formula & space group & theory & volume [Å³ per atom] \\
\hline
Ni$_5$Co$_2$Fe & Pm & PBEsol & 10.5 \\